First-principles data

SiMe3(NMe2) adsorbed on α-cristobalite SiO2(101) with 4.9 single silanols per nm² (0.61 intact molecules per nm²) was studied in CCSD(T)-corrected RPA+rSE//r²SCAN+rVV10 (remark: not checked against measurements), where its adsorbate binding energy E_b (more negative = stronger binding) equals -0.88 eV.

ZrBr3 adsorbed on Si-terminated ZrSi2(021) (axes c < a < b) was studied in rev-vdW-DF2 (remark: this method missed its lab check), where its adsorption energy ΔE_ads (exothermic negative) equals -3.65 eV and its formation energy w.r.t. Zr(s) + HBr(g) + H₂(g) equals -6.37 eV.

HfI₄ on F- and NH-terminated β-Si₃N₄(0001) (6.0 and 6.0 per nm², respectively) (0.67 intact molecules per nm²) was studied in r²SCAN+rVV10 (remark: not checked against measurements), where its adsorbate binding energy E_b (more negative = stronger binding) equals -0.58 eV.

BF₃ on the Ti-ended clean TiN(111) slab (1.08 intact molecules per nm²) was studied in vdW-DF2 (remark: the same calculation in r2SCAN+rVV10 missed its lab check), where its adsorbate binding energy E_b (more negative = stronger binding) equals -1.38 eV.

Within RPBE//rev-vdW-DF2, adsorbed BH₃ on Mo(110) with preadsorbed F at 7.1 atoms/nm² (supercell area of 1.12 nm²) (remark: the same calculation in rev-vdW-DF2 missed its lab check on clean surfaces; the layer rearranges into a higher form than its reference, and a lower one may exist) is found to have an adsorption energy ΔE_ads (exothermic negative) of -1.56 eV and an adsorption energy difference from the bare surface (positive if weaker) of 0.88 eV.

NH3 adsorbed on Al-terminated γ-TiAl(110) was studied in RPBE//rev-vdW-DF2 (remark: the same calculation in rev-vdW-DF2 missed its lab check), where its adsorption energy ΔE_ads (exothermic negative) equals -0.58 eV.

Within rev-vdW-DF2//r²SCAN+rVV10, Hf(NEtMe)4 adsorbed on Si0.5Ge0.5(100)-(2×1), with one Cl on each dimer atom (coverage 0.41 per nm², intact) (remark: not checked against measurements; the gap nearly closes, so it's sensitive to the cell and method; one random arrangement of the alloy) is found to have an adsorbate binding energy E_b (more negative = stronger binding) of -0.61 eV.

Within HSE06-D3//r²SCAN+rVV10, SiCl4 adsorbed on bare Si(111), with adatoms and rest atoms (2×2) (coverage 0.65 per nm², intact) (remark: the same calculation in r2SCAN+rVV10 missed its lab check; at best metastable, as a reacted form is lower in r2SCAN+rVV10) is found to have an adsorbate binding energy E_b (more negative = stronger binding) of -0.67 eV.

Within RPBE-D3//r²SCAN+rVV10, WF₆ on hydroxyl-covered wurtzite ZnO (10-10) with μ1-OH, bridging OH and H₂O densities of 3.0, 3.0 and 3.0 nm⁻², respectively (0.75 intact molecules per nm²) (remark: not checked against measurements; a bond of the surface opens) is found to have an adsorbate binding energy E_b (more negative = stronger binding) of -1.05 eV.

Sn(NMe2)4 adsorbed on chlorinated monoclinic HfO2(-111), with 2.3 terminal Cl and 6.9 bridging Cl per nm² (0.76 intact molecules per nm²) was studied in HSE06-D3//r²SCAN+rVV10 (remark: not checked against measurements), where its adsorbate binding energy E_b (more negative = stronger binding) equals -0.87 eV.

Within r²SCAN+rVV10, PH₃ adsorbed on Ir(111)-(2×2)-O with 0.25 ML O in fcc hollows (0.98 intact molecules per nm²) (remark: not checked against measurements; at best metastable, as a reacted form is lower in r2SCAN+rVV10) is found to have an adsorbate binding energy E_b (more negative = stronger binding) of -2.32 eV.

Within RPBE//rev-vdW-DF2, RuCp2 adsorbed on Ru(0001) (remark: the same calculation in rev-vdW-DF2 missed its lab check) is found to have an adsorption energy ΔE_ads (exothermic negative) of 0.51 eV and a formation energy w.r.t. Ru(s) + CH₄(g) + H₂(g) of 13.50 eV.